Computed values

BP (Fmm2) / PBE+D3(BJ) / theoretical density 2.181 g/cm³ / mean nearest-neighbor separation 1.845 Å / unit cell dimension a 3.203 Å / unit-cell edge length b 7.182 Å / c-axis lattice parameter 5.531 Å / minimum nearest-neighbour distance for B 1.845 Å [lab value: BP (cubic, F-43m): density 2.97 g/cm³ (theoretical density)]
MoReS2Se2 (P3m1) / r²SCAN+rVV10 / theoretical density 7.279 g/cm³ / mean nearest-neighbor separation 2.440 Å / unit cell dimension a 3.245 Å / c-axis lattice parameter 12.61 Å / ⟨d_NN⟩ (Mo site, 6-fold coordination) 2.470 Å